First-principles data

compound  space group  system  method  remark  result
Sr4Ni2Pt6Si3Ge5  Fmm2  -  MACE-MPA-0 (machine-learned potential)  -  transverse speed of sound in a polycrystal 1.800 km/s; elastic Debye temperature 225.5 K
rhombohedral CrS2  R3m  two-dimensional structure, 1 monolayer  HISS  -  electron affinity 5.33 eV
monoclinic Co5Pt7  Cm  -  PBEsol  -  density of states within about 0.4 eV of the Fermi level 1.112 states/eV per atom; spin polarisation near the Fermi level -40.20 %; largest spin moment on one atom 1.885 μB
L12 PtCu3  -  Be-for-Pt substitution (Be_Pt), 1 in every 8 substituted  BEEF-vdW  doubtful: it includes the strain energy of another functional's geometry  substitution energy 0.54 eV
RbSrCl3  Pnma  (001) surface, 3.8 Å film  r2SCAN  -  ionization potential 6.48 eV
MnFe6Al5  Cmmm  -  SCAN+rVV10  doubtful  density of states within about 0.4 eV of the Fermi level 0.782 states/eV per atom; spin polarisation near the Fermi level -35.15 %; largest spin moment on one atom 2.518 μB
VNbCSn  P-6m2  neutral V vacancy, 32-atom cell  PBEsol  -  density of states within about 0.4 eV of the Fermi level 0.612 states/eV per atom
Al2BAs3  -  (010)-oriented slab, ca. 11 Å thick, in the ordered crystal's own setting, outermost As sites occupied by Sb  PBEsol  -  density of states within about 0.2 eV of the Fermi level 0.186 states/eV per atom
Sn7Ge6Si3  Pm  Pb substituting for Sn (site 1 of 7), 1 in 14  r²SCAN+rVV10  -  substitution energy 0.55 eV
TiNbRu3Al  Amm2  -  PET-MAD-S 1.6 (machine-learned potential)  without LO-TO splitting  highest zone-center phonon 309 cm-1
tetragonal Sr2AgGa3Ge4  P-4m2  -  r2SCAN  -  density of states within about 0.4 eV of the Fermi level 0.290 states/eV per atom
orthorhombic Ti4AlCNO  Imm2  -  PBEsol  -  volume 11.4 Å³/atom
monoclinic CdZn7S8  Pm  -  WC  -  computed widest gap near the Fermi level 1.763 eV; computed gap between filled and empty levels 1.763 eV
hexagonal ZrMn6AlSn5  P-6m2  -  r2SCAN  -  lattice constant a 5.537 Å; lattice constant c 9.023 Å; density 7.219 g/cm³; mean distance to the nearest neighbour 2.758 Å; mean distance from Sn to its 6 nearest neighbours 2.832 Å
tetragonal Fe5Co2Ni  I4/mmm  neutral vacant Fe site (Va_Fe) (next to 8 Fe), 32-atom cell, μi = μi(pure element)  r2SCAN  -  formation energy 1.81 eV
tetragonal YPtAu2  I-4m2  neutral Pt-on-Au antisite defect (Pt_Au) (site 1 of 2), supercell of 36 atoms  HSE06  -  density of states within about 0.4 eV of the Fermi level 0.256 states/eV per atom